DFT-r2SCAN gives the (010) surface of K4Zn2OS3 [Cm] a surface energy σ of 0.6 J/m2.

DFT-r2SCAN gives La2Ru(110) surface [Pnma] a surface energy σ of 0.8 J/m2.

r2SCAN+rVV10 predicts that CsTlF3(100) surface [Fm-3m] has a surface energy σ of 0.3 J/m2.

r2SCAN+rVV10 gives the (01-11) surface of Li4MgCdAs2Te [P3m1] a surface energy σ of 0.5 J/m2.